Computed values

Formula	Space group	System	Theory	Result
LuLaF$_6$	P2/m, no. 10	-	GGA-PBEsol	mass density 5.701 g/cm³; avg. NN distance r$_{NN}$ 2.261 Å; a-axis length 4.462 Å; b-axis length 4.014 Å; lattice parameter c 6.959 Å; β (conventional cell) 90.39 deg
ordered MgBr$_{0.5}$Cl$_{1.5}$	Pm, no. 6	-	PBE+D3(BJ)	mass density 2.798 g/cm³; avg. NN distance r$_{NN}$ 2.530 Å
CSi$_3$	P$\bar{4}$m2, no. 115	-	GGA-PBE	mass density 2.674 g/cm³; avg. NN distance r$_{NN}$ 2.072 Å; a-axis length 3.447 Å; lattice parameter c 5.032 Å; C-site bond length averaged over the 4 nearest neighbours 2.002 Å
ordered GaP$_{0.5}$As$_{0.5}$	C2, no. 5	-	GGA-PBE	mass density 4.583 g/cm³; avg. NN distance r$_{NN}$ 2.417 Å; a-axis length 5.624 Å; b-axis length 16.87 Å; lattice parameter c 5.624 Å; β (conventional cell) 90.00 deg
ordered As$_2$Se$_{0.5}$S$_{0.5}$	P$\bar{3}$m1, no. 164	-	r2SCAN+D3(BJ)	mass density 5.274 g/cm³; avg. NN distance r$_{NN}$ 2.528 Å; a-axis length 3.626 Å; lattice parameter c 22.71 Å; As-site bond length averaged over the 6 nearest neighbours 2.809 Å
TiAlSb2	P-4m2	-	GGA-PBE	mass density 4.246 g/cm³; avg. NN distance r$_{NN}$ 2.719 Å; a-axis length 4.388 Å; lattice parameter c 6.467 Å; Sb-site bond length averaged over the 4 nearest neighbours 2.725 Å
rock-salt lanthanum arsenide	-	+0.5% uniaxial strain along [110]	GGA-PBEsol	mass density 6.213 g/cm³; avg. NN distance r$_{NN}$ 3.054 Å; shortest As–neighbor distance in the first coordination shell 3.054 Å; largest As–ligand distance in the first coordination shell 3.059 Å; average strain perpendicular to the loading direction -0.147 %
CrMoN2	P-3m1	-	GGA-PBEsol	mass density 8.238 g/cm³; avg. NN distance r$_{NN}$ 2.053 Å; a-axis length 2.766 Å; lattice parameter c 5.354 Å; Cr-site bond length averaged over the 6 nearest neighbours 2.021 Å
Cd2SSe	P3m1	-	GGA-PBEsol	mass density 5.264 g/cm³; avg. NN distance r$_{NN}$ 2.555 Å; a-axis length 4.216 Å; lattice parameter c 6.884 Å; Cd-site bond length averaged over the 4 nearest neighbours 2.583 Å
zinc-blende Sn$_{0.5}$Ge$_{0.5}$	-	-	GGA-PBEsol	mass density 5.554 g/cm³; avg. NN distance r$_{NN}$ 2.648 Å; a-axis length 6.116 Å; Sn-site bond length averaged over the 4 nearest neighbours 2.648 Å
ordered PbSe$_{0.4}$Te$_{0.6}$	R3m, no. 160	-	GGA-PBE	mass density 6.018 g/cm³; avg. NN distance r$_{NN}$ 3.000 Å; a-axis length 4.468 Å; lattice parameter c 75.50 Å; Pb-site bond length averaged over the 4 nearest neighbours 3.127 Å
Sr$_2$SbNbO$_6$	I4/m, no. 87	-	GGA-PBEsol	mass density 5.720 g/cm³; avg. NN distance r$_{NN}$ 2.129 Å; a-axis length 5.781 Å; lattice parameter c 8.440 Å; Sb-site bond length averaged over the 6 nearest neighbours 2.250 Å